## Si3N4 (space group P31c), α-Si3N4-type structure, in tension along [0001], other stresses relaxed
r2SCAN meta-GGA results
d(Si–N) of the most stretched bond at tensile strain ε = 0%: 1.737 Å
d(Si–N) of the most stretched bond at tensile strain ε = 1%: 1.743 Å
d(Si–N) of the most stretched bond at tensile strain ε = 2.5%: 1.752 Å
d(Si–N) of the most stretched bond at tensile strain ε = 5%: 1.769 Å
d(Si–N) of the most stretched bond at tensile strain ε = 7.5%: 1.788 Å
d(Si–N) of the most stretched bond at tensile strain ε = 10%: 1.809 Å